Formula & Space group & Functional & Density [g/cm^3] & Mean nearest-neighbour distance [Å] & a [Å] & Lattice parameter c [Å] & Average of the 3 shortest interatomic distances from the S site [Å] \\
\hline
HfTiS4 & I-4m2 & DFT (PBE) & 4.417 & 2.446 & 4.951 & 10.88 & 2.480 \\